Calculated properties

| formula | system | functional | result |
|---|---|---|---|
| germanium (100) surface (2×1) whose dimers each carry one hydrogen atom and one OH group, with all the groups on the same side of the row | Mo atom (bonded to 2 O and 2 Cl, and to O of the surface) of intact adsorbed MoO2Cl2, surface coverage 0.78 nm⁻² | r2SCAN on r2SCAN+rVV10 geometries | Bader charge of Mo (ground state) 2.51 e |
| 2H-moly disulfide | Ta at the Mo position next to N at the S position, 2H stacking, cell parameters taken from experiment, defect charge 0 | DFT-r2SCAN | Bader charge of Mo (mean over 2 atoms 2.4 Å from the defect's centre) 1.40 e; Bader charge of S (one atom 2.4 Å from the defect's centre) -0.68 e; Bader charge of S (mean over 2 atoms 2.7 Å from the defect's centre) -0.71 e; Bader charge of S (mean over 2 atoms 3.2 Å from the defect's centre) -0.72 e; Bader charge of Mo (mean over 2 atoms 3.4 Å from the defect's centre) 1.25 e; Bader charge of S (mean over 2 atoms 3.4 Å from the defect's centre) -0.64 e |